First-principles data

Task: estimate the PET-OMat-S (machine-learned potential) result for trigonal Ni2CuSn2 (P3m1, no. 156).
Answer: wavenumber of the lowest-lying optical phonon at the Brillouin zone centre (negative if imaginary) 97.15 cm^-1